First-principles data

| formula | space group | system | theory | D(E) averaged from about 0.4 eV below to about 0.4 eV above E_F [states/eV per atom] |
|---|---|---|---|---|
| Ni3PdB2 (nickel palladium boride) | Pm, #6 | - | r2SCAN | 0.470 |
| W2IrCo intermetallic | P4/mmm, #123 | neutral Ir_Co defect, 32 atoms/cell | HSE06 | 0.367 |
| Hf3Ta3Zr2V intermetallic | R3, #146 | - | vdW-DF3-opt1 | 1.299 |
| Sc5Ga2Si (scandium gallium silicide) | Fmmm, #69 | Nb_Sc defect (11-fold site), 1 out of 20 | HSE06 | 0.643 |